DFT results

tetragonal ScTi2Al4 intermetallic (I4/mmm, No. 139), neutral hydrogen in an interstitial position (H(i)), 28-atom supercell
functional: DFT-LDA
D(E) averaged from about 0.4 eV below to about 0.4 eV above E_F: 0.852 states/eV per atom

tetragonal Ca2PdAu intermetallic (P4/mmm, No. 123)
functional: hybrid DFT (HSE06)
D(E) averaged from about 0.4 eV below to about 0.4 eV above E_F: 0.367 states/eV per atom

trigonal Mg2Ga intermetallic (P31m, No. 157)
functional: rVV10
D(E) averaged from about 0.4 eV below to about 0.4 eV above E_F: 0.350 states/eV per atom

rhombohedral Sc3HfAl8 intermetallic (R3m, No. 160), scandium-site yttrium (Y(Sc)) (next to 12 Al, 1 Hf and 3 Sc), 1 of 12 replaced
functional: v2-sregTM
D(E) averaged from about 0.4 eV below to about 0.4 eV above E_F: 0.482 states/eV per atom

monoclinic Zr5TaRu8Al2 intermetallic (P2/m, No. 10)
functional: hybrid DFT (HSE06)
D(E) averaged from about 0.4 eV below to about 0.4 eV above E_F: 0.199 states/eV per atom

hexagonal Ni3In, indium-site lead (Pb(In)), 1 of 6 replaced
functional: DFT (r2SCAN)
D(E) averaged from about 0.4 eV below to about 0.4 eV above E_F: 0.860 states/eV per atom
spin polarisation near the Fermi level: -36.22 %
highest spin magnetic moment among all atomic sites: 0.273 Bohr magnetons

hexagonal LaPtSb (lanthanum platinum antimonide) (P63mc, No. 186), neutral missing lanthanum atom (V(La)), 24-atom supercell
functional: DFT-LDA
D(E) averaged from about 0.4 eV below to about 0.4 eV above E_F: 0.516 states/eV per atom

orthorhombic Sr2Ir4InGe3 (strontium iridium indium germanide) (C222, No. 21), germanium-site copper (Cu(Ge)) (4-fold site), 1 of 9 replaced
functional: DFT-LDA
D(E) averaged from about 0.4 eV below to about 0.4 eV above E_F: 0.403 states/eV per atom

Ta6AlGe (Pm-3)
functional: SCAN+rVV10
D(E) averaged from about 0.4 eV below to about 0.4 eV above E_F: 0.985 states/eV per atom

orthorhombic Sr2Pd3AsP2 (Immm, No. 71), neutral missing strontium atom (V(Sr)) (next to 4 As, 2 P and 8 Pd), 32-atom supercell
functional: DFT (r2SCAN)
D(E) averaged from about 0.4 eV below to about 0.4 eV above E_F: 0.414 states/eV per atom

tetragonal Nb2Ir2In intermetallic (P4/mbm, No. 127)
functional: TM
D(E) averaged from about 0.4 eV below to about 0.4 eV above E_F: 0.523 states/eV per atom

Hf2FeIr (Fm-3m), Mn substituting for Fe, 1 in 8
functional: DFT (PBEsol)
D(E) averaged from about 0.4 eV below to about 0.4 eV above E_F: 0.540 states/eV per atom
spin polarisation near the Fermi level: 40.05 %
net magnetic moment of the simulation cell (spin only): 6.511 Bohr magnetons
highest spin magnetic moment among all atomic sites: 1.292 Bohr magnetons